HSE06@PBE predicts that Cs2S3 (cesium sulfide) in Cmc21, orthorhombic (+5.4% shear deformation between [010] and [001]) has a computed energy gap of 2.40 eV.

GGA-PBE gives BrClCsISn in P4/mmm, tetragonal (+2.4% [100] uniaxial strain) a computed energy gap of 0.43 eV.

GGA-PBE gives C3PbSi2 in P3m1, trigonal a computed energy gap of 0.44 eV.

DFT-LDA predicts that wurtzite AlSb (B4-type starting model) has a computed energy gap of 0.85 eV. Measurements on AlSb (zincblende, F-43m) find a band gap of 1.62 eV.